Formula	Space group	Theory	Reflectivity (450 nm) [%]	Reflectivity (550 nm) [%]	Reflectivity (633 nm) [%]	Reflectivity (650 nm) [%]
Sn₂RuLa	Cmcm	r²SCAN	38	40	45	46